{"formula": "CoNi7", "sg": "Fm-3m", "case": "platinum on the nickel site (Pt_{Ni}) (next to 12 Ni), 1 out of 28", "xc": "r²SCAN", "density of states within about 0.4 eV of the Fermi level [states/eV per atom]": 0.992, "spin polarisation near the Fermi level [%]": -70.96, "net spin moment of the cell [μB]": 27.44, "largest spin moment on one atom [μB]": 1.965}
{"formula": "In3Sn5", "sg": "Pmmm", "xc": "LDA", "density of states within about 0.4 eV of the Fermi level [states/eV per atom]": 0.499}